Simulation summary

Formula, Symmetry, Method, Remark, Result
Sr12Fe7WO28, "P4mm, No. 99", r²SCAN+U, the crystal is unstable, energy to give off O2 -1.15 eV per molecule
PrMnB4, "I4/mmm, No. 139", r2SCAN, 4f moments left out, net moment 0.00 μB per atom
TaPt27Au17B6, "P3m1, No. 156", LDA, -, volume 14.6 Å³ per atom
AgTeO3, "R3, No. 146", r2SCAN, -, density 6.49 g/cm³; cohesive energy 3.43 eV/atom